orthorhombic Cu2WP2Cl2 [Fmm2, no. 42], nanosheet, N = 4 layers
functional: SevenNet-0+D3(BJ) (machine-learned potential)
cleavage energy: 0.5 J/m2